Crystal, Case, Theory, Remark, Result
Ti_Al substitution at the CSL Σ7 (321)[-111] symmetric tilt boundary in NiAl (CsCl structure), 1 solute atom per 0.92 nm², PBEsol, not checked against measurements, "ΔE_seg for the lowest-energy segregation site, bulk NiAl substitutional reference (negative = attractive) -0.28 eV"
substitutional Cu on the Ni site at the NiAl(110)/Ru(0001) coincidence interface, "on the Ni site 1.3 Å from the interface, 1 solute atom per 0.93 nm², 8:15 surface cell match, 30° rotation, Ru strained by -0.2% and -2.2%", r2SCAN, "not checked against measurements; an idealized interface, with no sites tried inside the Ru", "bulk-to-segregation-site energy difference for the solute, substitutional in bulk NiAl as reference (negative = exothermic segregation) -0.31 eV"
silicon substituting for nickel at the coincidence interface of NiAl(110) with N-terminated wurtzite-type AlN(000-1), "solute coverage 1 atom per 0.93 nm², 8:11 coincidence cell, 12.4° rotation, AlN strained 3.7% and -2.7%", PBEsol, "not checked against measurements; an idealized interface, with no sites tried inside the AlN", "ΔE_seg for the lowest-energy segregation site, bulk NiAl substitutional reference (negative = attractive) -2.46 eV"
tungsten substituted for nickel at the coincidence interface of NiAl(110) and oxygen-terminated alpha-quartz SiO2(0001), "solute coverage 1 atom per 1.74 nm², 15:8 coincidence cell, 30° rotation, SiO2 strained 2.9% and 0.8%", PBEsol, "not checked against measurements; an idealized interface, with no sites tried inside the SiO2; the partner has distorted", "ΔE_seg for the lowest-energy segregation site, bulk NiAl substitutional reference (negative = attractive) -1.17 eV"
Ti substituting for Ni at the coincidence interface of NiAl(110) with Ta-terminated WC-type TaN(0001), "one solute atom per 1.51 nm², matched at 13:20 surface cells, rotated by 16.1°, TaN strained by 1.5% and -0.6%", PBEsol, "not checked against measurements; an idealized interface, with no sites tried inside the TaN", "ΔE_seg for the lowest-energy segregation site, bulk NiAl substitutional reference (negative = attractive) -1.06 eV"